First-principles data

## monoclinic hafnium oxide [P21/c], fluorine–nitrogen complex (F_O–N_i), charge +1, spin 1/2, on the O site with 3 Hf at a mean 2.08 Å, about C1 symmetry, nucleus: Hf with 7 O at 2.07 to 2.29 Å and 1 N at 2.27 Å, 2.27 Å from the atom with the most spin
r²SCAN on HSE06 geometries results
remark: this charge is never the stable one; the isotropic part lacks core polarization
¹⁷⁷Hf isotropic hyperfine parameter a_iso: -12.6 MHz
axial part (A∥ − A_iso)/2 of the ¹⁷⁷Hf hyperfine tensor: -0.30 MHz